Calculated properties

| compound | space group | case | method | remark | result |
|---|---|---|---|---|---|
| tetragonal SrC2 | I4/mmm | -4.5% biaxial strain in the (001) plane, other dimensions held | HSE06+BSE | - | binding energy of the lowest Q = 0 exciton 0.664 eV; RI at 589 nm (incl. excitons) 2.077 |
| SrRbCO₃F | No. 187 | - | HSE06+BSE | - | binding energy of the lowest Q = 0 exciton 2.054 eV; RI at 589 nm (incl. excitons) 1.629 |
| LuNa₃Cl₆ | No. 146 | - | HSE06+BSE | doubtful | binding energy of the lowest Q = 0 exciton 1.954 eV; EX (lowest bright state) 5.009 eV; RI at 589 nm (incl. excitons) 1.786 |
| TiCaLa₂O₆ | No. 148 | - | HSE06+BSE | doubtful | binding energy of the lowest Q = 0 exciton 0.983 eV; EX (lowest bright state) 4.186 eV; RI at 589 nm (incl. excitons) 2.174 |
| wolframite-type scandium tantalate | - | uniaxially strained by -1% along [100] | HSE06+BSE | - | binding energy of the lowest Q = 0 exciton 0.667 eV; EX (lowest bright state) 5.261 eV; RI at 589 nm (incl. excitons) 2.267 |
| Mg₄GeSiO₈ | No. 156 | in the Mg₄SnSiO₈ lattice | HSE06+BSE | - | binding energy of the lowest Q = 0 exciton 0.923 eV; RI at 589 nm (incl. excitons) 1.722 |
| lutetium titanate (Lu₂Ti₂O₇) | No. 12 | uniaxially strained by -3% along [001] | HSE06+BSE | doubtful | binding energy of the lowest Q = 0 exciton 1.078 eV; EX (lowest bright state) 4.691 eV; RI at 589 nm (incl. excitons) 2.081 |
| Mg₂PbSrO₂S₂ | No. 156 | - | HSE06+BSE | - | binding energy of the lowest Q = 0 exciton 0.559 eV; EX (lowest bright state) 3.443 eV; RI at 589 nm (incl. excitons) 2.412 |